compound	symmetry	case	method	remark	result	observed
NaInO2	R-3m	+2% uniaxial strain along [11-20], other dimensions held	revPBE+D3(BJ)	-	average electron effective mass 0.29 m_0	-
indium gallium aluminum phosphide (In2Ga2AlP5)	R3m	-	r²SCAN	-	a 3.982 Å; unit cell dimension c 49.00 Å; mass per unit volume 4.078 g/cm3; mean distance to the closest neighbouring atom 2.408 Å; shortest Al–neighbor distance in the first coordination shell 2.366 Å; d_max from Al to its first coordination shell 2.413 Å	-
TiSi3O8	P-6m2	ordering with P-6m2 symmetry, 50% of pairs unlike	GGA-PBE	doubtful: it includes the strain energy of another functional's geometry	relative energy vs. the P3m1 ordering with 50% heteroatomic pairs 0.361 meV/atom	-
chromium molybdenum nitride (CrMoN2)	P-3m1	ordering with P-3m1 symmetry, 12% of pairs unlike	MACE-MPA-0 (machine-learned potential)	-	shear sound speed (polycrystalline) 4.620 km s⁻¹; Debye temperature ΘD from the average sound velocity 731.5 K	-
ordered CaSe0.5Te0.5	R3m	-	MACE-MPA-0 (machine-learned potential)	-	ΔEf -1.61 eV/atom	-
Rb2Cr2O7	C2/c	+3% uniaxial strain along [010], other dimensions held	LDA	-	mean distance to the closest neighbouring atom 1.838 Å; shortest Rb–neighbor distance in the first coordination shell 2.787 Å; d_max from Rb to its first coordination shell 3.066 Å	-
MgAl4GeN6	Cm	-	PBE0@PBE	-	calculated band gap Eg 5.29 eV	-
magnesium cadmium mercury sulfide (Mg2Cd2HgS5)	R3m	uniaxial [0001] strain of -1.5%	PET-MAD-S 1.6+D3(BJ) (machine-learned potential)	-	volume 23.9 Å3/atom	-
wurtzite InP	-	(0001) plane strained biaxially by +1%	PBE+D3(BJ)	-	E_strained − E_unstrained 2.185 meV/atom; average of the two in-plane principal stresses (tension taken as positive) 1.311 GPa	-
HfNbCN	P4/mmm	+1% biaxial strain in the (001) plane	SevenNet-0 (machine-learned potential)	without LO-TO splitting	highest optical phonon frequency at Γ 472 cm^-1	-
ZrNF	F-43m	-	r²SCAN	-	ΔEf -2.66 eV/atom	-
fluorite-type NiSi2	-	-	r2SCAN+rVV10	-	electronic density of states near the Fermi level (within about 0.2 eV) 0.271 states/eV per atom; average electron speed at the Fermi level 6.708 10⁵ m/s	-
Ti-W-Al compound TiWAl	P-6m2	-	GGA-PBE	-	volume 16.0 Å3/atom	-
Ge2ZrSnO6	R3m	-1% biaxial strain in the (10-10) plane	GGA-PBEsol	-	unit cell dimension c 14.45 Å; mass per unit volume 5.465 g/cm3; mean distance to the closest neighbouring atom 2.000 Å; shortest O–neighbor distance in the first coordination shell 1.995 Å; d_max from O to its first coordination shell 2.197 Å; strain along the (10-10) plane normal 0.903 %	-
ordered CoGe0.4Si0.6	C2/m	-	LDA	-	total magnetic moment per atom 0.14 μB/atom	-
ScFeGe	P-62m	+1% biaxial strain in the (10-10) plane	GGA-PBE	doubtful	total magnetic moment per atom 0.62 μB/atom	-
Cr3Si-type Nb3Sb	-	-	r²SCAN	doubtful	electronic density of states near the Fermi level (within about 0.2 eV) 0.428 states/eV per atom	-
tantalum sulfide (TaS2)	-	two-dimensional (2D) nanosheet, strained -1.5% along both in-plane axes	GGA-PBE	-	calculated band gap Eg 0.00 eV	-
WSSe	P-6m2	-	GFN1-xTB (tight binding)	-	C33 83.59 GPa; C44 15.27 GPa; ν_VRH 0.227	-
In7NP6	Imm2	[010]–[001] shear strain: +3.6%	GGA-PBEsol	-	E_strained − E_unstrained 4.253 meV/atom; σ_shear 1.593 GPa	-
InGaN2	Cm	-1% uniaxial strain along [001]	GGA-PBEsol	-	d_max from Ga to its first coordination shell 1.998 Å; mean transverse strain ε_trans 0.322 %	-
LiNbO3-type MgSiO3	-	uniaxial [0001] strain of +3%	LDA	-	calculated band gap Eg 4.61 eV	unstrained MgSiO3 (enstatite, Pbca): band gap = 8.8 eV (300 K, normal-incidence specular reflectance)
tin zirconium titanium oxide (Sn2ZrTiO6)	P4mm	pressure: 4 GPa	GGA-PBE	-	calculated band gap Eg 1.62 eV	-
ordered In0.75Ga0.25	Cmmm	(100) plane strained biaxially by -3%	r²SCAN	-	electronic density of states near the Fermi level (within about 0.2 eV) 0.413 states/eV per atom; average of the two in-plane principal stresses (tension taken as positive) -1.380 GPa	-
Ruddlesden-Popper Sr2TiO4	I4/mmm	-	r²SCAN	-	a 3.889 Å; unit cell dimension c 12.59 Å; mass per unit volume 5.011 g/cm3; mean distance to the closest neighbouring atom 2.109 Å; shortest Ti–neighbor distance in the first coordination shell 1.944 Å; d_max from Ti to its first coordination shell 1.987 Å	a = 3.88, c = 12.6 Å (K2NiF4 type, X-ray diffraction), density = 4.7 g/cm³
Mo4AlSe8	F-43m	-	GGA-PBEsol	-	calculated band gap Eg 0.00 eV	-
TiSiC2	P6_3mc	-	LDA	doubtful: it includes the strain energy of another functional's geometry	ΔEf -0.10 eV/atom	-
zirconium tin sulfide (ZrSn2S6)	-	two-dimensional (2D) nanosheet	GGA-PBE	-	ΔEf -0.75 eV/atom	-
BiSbSe3	R3m	-	PET-OMAD-S+D3(BJ) (machine-learned potential)	-	G_VRH 24.69 GPa; E_Hill 63.49 GPa; C11 81.50 GPa; C12 27.39 GPa; C13 39.30 GPa; C33 69.75 GPa	-
Nb2CAs MAX phase	P6_3/mmc	-	PW91	-	electronic density of states near the Fermi level (within about 0.2 eV) 0.357 states/eV per atom	-
cubic perovskite CsPbF3	-	-	PBE+D3(BJ)	-	bulk modulus 41 GPa	-
ordered InTe0.5Se0.5	-	two-dimensional (2D) nanosheet	PBE0@PBE	-	calculated smallest valence-to-conduction band gap at the same k-point 2.437 eV	-